rubidium copper sulfide (RbCu5S3) (Pmma) was studied in r²SCAN+rVV10, where its cell volume per atom equals 17.5 Å³/atom.

Sr24W7AsO48 (P-1) was studied in r²SCANh, where its cell volume per atom equals 14.1 Å³/atom.